Computed values

SrPbTiSnO6 (Pmmm), at 2.5 GPa by GLLB-SC => harmonic mean of the directional hole effective masses 0.718 m_0
3C-SiC (F-43m), -1.2% uniaxial strain along [001] by GFN1-xTB (tight binding) => harmonic mean of the directional hole effective masses 0.889 m_0, strain energy per atom 1.237 meV per atom, tension-positive uniaxial stress -2.910 GPa [measured: unstrained SiC (3C, F-43m): hole mass = 0.45 m_e]
Al2NP (P-6m2) by r2SCAN+rVV10 => harmonic mean of the directional hole effective masses 1.320 m_0
NaAlTe2 (I4/mcm), under biaxial strain of -1.5% in the (001) plane by WC (remark: doubtful) => harmonic mean of the directional hole effective masses 0.462 m_0